Calculated properties

Task: estimate the DFT-PBEsol result for BaMg5Ga2 [Immm].
Answer: formation energy -0.24 eV atom⁻¹

Task: estimate the PET-MAD-S 1.6 (machine-learned potential) result for tetragonal Sc<sub>5</sub>GeTe<sub>4</sub> [I4/m, #87].
Answer: formation energy -1.30 eV atom⁻¹

Q: What does r²SCAN+rVV10 give for triclinic Co<sub>2</sub>Se<sub>2</sub>BrCl [P-1, #2]?
A: The formation energy is -0.60 eV atom⁻¹.

Q: What does vdW-DF-cx give for Ti4AlN3 [P63/mmc] (remark: doubtful: it includes the strain energy of another functional's geometry)?
A: The formation energy is -1.84 eV atom⁻¹.

Q: What does PET-OMAD-S (machine-learned potential) give for monoclinic SrZn<sub>3</sub> [C2/m, #12]?
A: The formation energy is -0.19 eV atom⁻¹.

Q: What does DFT-r2SCAN give for orthorhombic Ti<sub>3</sub>Ir<sub>2</sub>NiIn<sub>2</sub>Al [Amm2, #38]?
A: The formation energy is -0.67 eV atom⁻¹.

Q: What does r²SCAN+rVV10 give for tetragonal HfCo<sub>4</sub>Ge<sub>6</sub> [I-42m, #121] (remark: doubtful: it includes the strain energy of another functional's geometry)?
A: The formation energy is -0.19 eV atom⁻¹.

Q: What does MACE-MPA-0 (machine-learned potential) give for tetragonal MnFe<sub>2</sub>CoPt<sub>2</sub> [P4mm, #99]?
A: The formation energy is -0.08 eV atom⁻¹.

Task: estimate the PET-MAD-S 1.6+D3(BJ) (machine-learned potential) result for a sheet of ZrSnSe4 [Cmc21] (1 layer).
Answer: formation energy -0.89 eV atom⁻¹

Task: estimate the DFT-PBEsol result for Li9BiSb2 [Immm].
Answer: formation energy -0.62 eV atom⁻¹

Task: estimate the DFT-r2SCAN result for rhombohedral BaAu<sub>2</sub>Sn [R-3m, #166].
Answer: formation energy -0.61 eV atom⁻¹

Q: What does DFT-PBEsol give for monoclinic Cu<sub>4</sub>Tl<sub>3</sub>InTe<sub>8</sub> [C2, #5]?
A: The formation energy is -0.11 eV atom⁻¹.

Task: estimate the DFT (LDA) result for tetragonal LuCo<sub>2</sub>Ge<sub>2</sub> [I4/mmm, #139] (remark: doubtful: it includes the strain energy of another functional's geometry).
Answer: formation energy -0.66 eV atom⁻¹

Q: What does DFT (LDA) give for trigonal Y<sub>3</sub>PTe<sub>2</sub> [P-3m1, #164] (remark: doubtful: it includes the strain energy of another functional's geometry)?
A: The formation energy is -1.55 eV atom⁻¹.

Q: What does DFT-r2SCAN give for Sc6As4TeS [C2/m]?
A: The formation energy is -1.68 eV atom⁻¹.

Task: estimate the DFT-HSE06 result for TlHClBr [Cm] (remark: doubtful: it includes the strain energy of another functional's geometry).
Answer: formation energy -0.73 eV atom⁻¹